{"formula": "Al substituting for Mo at the coincidence interface of tetragonal MoSi2(110) with bilayer graphene", "case": "interfacial area of 0.71 nm² per solute, 4:13 surface-cell matching, rotated 13.9°, strains of 2.1% and 1.8% applied to the graphene", "xc": "r²SCAN+rVV10", "remark": "not checked against measurements; an idealized interface, with no sites tried inside the graphene", "segregation energy at the most stable site, relative to a substitutional site in bulk MoSi2 (negative = favorable segregation) [eV]": -3.03}